Computed values

rev-vdW-DF2 predicts that MnPtAs in P4_2/mmc, no. 131 has a formation energy from the elements of -0.05 eV per atom.
r2SCAN meta-GGA gives TiReS2Se2 in P3m1 (remark: doubtful: it includes the strain energy of another functional's geometry) a formation energy from the elements of -0.73 eV per atom.
r²SCAN+D3(BJ) predicts that TlNbSe2Te2 in P-6m2, no. 187 has a formation energy from the elements of -0.15 eV per atom.
r2SCAN meta-GGA gives ReSSe in P-6m2, no. 187 (remark: doubtful: it includes the strain energy of another functional's geometry) a formation energy from the elements of -0.22 eV per atom.
PET-OMat-S (machine-learned potential) gives PbSi3CGe3 in R3m, no. 160 a formation energy from the elements of 0.37 eV per atom.
DFT-LDA gives ordered Hf0.25Ti0.75O2 in Immm, no. 71 (remark: doubtful: it includes the strain energy of another functional's geometry) a formation energy from the elements of -3.46 eV per atom.
PBE+D3(BJ) gives HfTiSSe3 in P3m1, no. 156 a formation energy from the elements of -1.31 eV per atom.
MACE-MPA-0 (machine-learned potential) predicts that Sc2AlN3 in P-3m1, no. 164 (P-3m1 order with 17% unlike pairs) has a formation energy from the elements of -1.66 eV per atom.